compound; system; theory; remark; ¹⁷O QCC (C_Q) [MHz]
amorphous InGaZnO4; "O atom (bonded to 2 In and 1 Ga; 3.51 Å from the defect) at an O vacancy (charge 0; the missing O was bonded to 2 In and 1 Zn; nearest metals In at 1.7 Å, In at 2.0 Å, Zn at 2.6 Å, Ga at 3.4 Å and Ga at 3.7 Å)"; HSE06 on r2SCAN geometries; "such values missed their lab check; a learned potential made the glass"; 3.71